r2SCAN meta-GGA predicts that HgCu$_3$Ti$_4$ [I4/mmm] has a heat of formation of 0.00 eV atom⁻¹.

DFT (PBEsol) predicts that Pt$_3$CoFe$_2$ [P2/m] has a magnetic moment of 1.46 μ_B/atom.

LAK predicts that P$_3$O$_4$Br [P4/mmm] has a power reflection coefficient at 589 nm of 33.99 %, an index of refraction at 589 nm of 3.489, a k (589 nm) of 0.996, an index of refraction at 193 nm of 1.983 and a k (193 nm) of 1.911.

PBEsol+DMFT predicts that Ga$_2$TiMg [P4/mmm] (ε_[001] = +0.8%, uniaxial) has a largest long-lived d-shell local moment in the paramagnetic state of 0.250 Bohr magnetons, a largest instantaneous d-shell moment m$_{inst}$ of 1.692 Bohr magnetons and a quasiparticle mass renormalisation of 1.274.